First-principles data

We ran r²SCAN+rVV10 on Si2Cl6 adsorbed on a full inhibitor layer of (dimethylamino)trimethylsilane (bound by SiMe3(NMe2) + H* → SiC3H9* + C2H7N; 0.7 per nm²) on methylated amorphous SiO2 (a model of SiOCH), with 2.8 Si-CH3 and 1.4 OH per nm² (1.45 nm² cell) (remark: not checked against measurements; one patch of a glass that a learned potential made; the slab may have a lower form) and found that its molecular ΔE_ads (negative for binding) is -0.50 eV.